Calculated properties

When Na2LaO6I [R-3] is calculated with DFT-r2SCAN (remark: without LO-TO splitting), the maximum zone-center phonon frequency (no LO-TO splitting) is 752 1/cm.

When Cs4Na2Li2TeSe3 [Fmm2] is calculated with DFT-r2SCAN (remark: without LO-TO splitting), the maximum zone-center phonon frequency (no LO-TO splitting) is 282 1/cm.

We ran DFT-r2SCAN on Y2Se3 (yttrium(III) selenide) [C2/m] (remark: without LO-TO splitting) and found that its maximum zone-center phonon frequency (no LO-TO splitting) is 225 1/cm.

When Cd2OS [P3m1] is calculated with PBEsol+D3(BJ) (remark: without LO-TO splitting), the maximum zone-center phonon frequency (no LO-TO splitting) is 429 1/cm.